Simulation summary

[r²SCAN+rVV10 and r²SCAN] MgP2Sr2 in Cmc21, No. 36 (remark: signs depend on the cell's orientation): piezoelectric constant e15 = -0.01 C/m², piezoelectric constant e24 = -0.34 C/m², piezoelectric constant e31 = 0.09 C/m², piezoelectric constant e32 = -0.36 C/m², piezoelectric constant e33 = 0.39 C/m²
[DFT-r2SCAN] AlGaO3 in Pna21, No. 33: vibrational free energy at 50 K = 81 meV per atom, vibrational free energy at 100 K = 81 meV per atom, vibrational free energy at 200 K = 75 meV per atom, vibrational free energy at 298 K = 64 meV per atom, vibrational free energy at 600 K = -5 meV per atom, vibrational free energy at 1000 K = -149 meV per atom
[DFT-r2SCAN] Ba3Cl3F6In in P63/m, No. 176, at a temperature of 300 K: median group velocity of heat-carrying phonons along the direction of highest thermal conductivity = 1.6 km/s, median phonon lifetime (heat-carrying modes, κ_max direction) = 8.5 ps
[DFT-r2SCAN] O6OsRuSr in P312, No. 149: vibrational free energy at 50 K = 66 meV per atom, vibrational free energy at 100 K = 64 meV per atom, vibrational free energy at 200 K = 54 meV per atom, vibrational free energy at 298 K = 37 meV per atom, vibrational free energy at 600 K = -52 meV per atom, vibrational free energy at 1000 K = -225 meV per atom
[HSE06+SOC] PtSe in P42/mmc, No. 131, electrons as charge carriers: maximum PF/τ at 300 K = 8.4 ×10¹⁰ W/(m K² s), maximum PF/τ at 600 K = 30 ×10¹⁰ W/(m K² s), maximum PF/τ at 900 K = 58 ×10¹⁰ W/(m K² s)
[r²SCAN+rVV10] Ge4SeS3 in P-1: Ge RMS displacement per axis at 0 K = 0.048 Å, Se RMS displacement per axis at 0 K = 0.045 Å, S RMS displacement per axis at 0 K = 0.055 Å
[r²SCAN and r²SCAN+rVV10] Ag2S4W in P-42m, No. 111 (remark: signs depend on the cell's orientation): electro-optic tensor element r41 = -0.69 pm/V, electro-optic tensor element r63 = -0.30 pm/V
[r²SCAN+SOC] cristobalite-like GeSe2 in I-42d: intrinsic carrier concentration at 900 K = 2.8e+15 cm^-3
[r²SCAN+SOC] BiBrCdS2 in C2/m, No. 12, valence-band holes: thermoelectric power at 900 K and a carrier density of 1e+18 cm⁻³ = 774 μV/K, thermoelectric power at 900 K and a carrier density of 1e+19 cm⁻³ = 576 μV/K, thermoelectric power at 900 K and a carrier density of 1e+20 cm⁻³ = 379 μV/K, thermoelectric power at 900 K and a carrier density of 1e+21 cm⁻³ = 191 μV/K
[r²SCAN+U] CrInO6Sr3 in R-3c, No. 167, at a temperature of 300 K: phonon frequency at which cumulative κ_lat reaches 50% of the total = 65 cm^-1, phonon frequency at which cumulative κ_lat reaches 90% of the total = 175 cm^-1
[DFT-r2SCAN] As3Ga4N in P-43m, No. 215: vibrational free energy at 50 K = 40 meV per atom, vibrational free energy at 100 K = 37 meV per atom, vibrational free energy at 200 K = 21 meV per atom, vibrational free energy at 298 K = -4 meV per atom, vibrational free energy at 600 K = -124 meV per atom, vibrational free energy at 1000 K = -341 meV per atom
[r²SCAN+SOC] AsCdSbSn in I212121, No. 24, electrons as charge carriers (remark: The undoped crystal's own electrons and holes change the coefficient by 10 μV/K or more up to 10¹⁸ per cm³ at 300 K, up to 10¹⁹ at 600 K and up to 10¹⁹ at 900 K, and the second set's often at heavier doping and lower temperature too. Those values hang on the gap, and on giving electrons and holes the same relaxation time. r2SCAN usually makes a gap too narrow. HSE06 gives these bands a gap of 0.01 eV): thermoelectric power at 300 K and a carrier density of 1e+18 cm⁻³ = -85 μV/K, thermoelectric power at 300 K and a carrier density of 1e+19 cm⁻³ = -70 μV/K, thermoelectric power at 300 K and a carrier density of 1e+20 cm⁻³ = -48 μV/K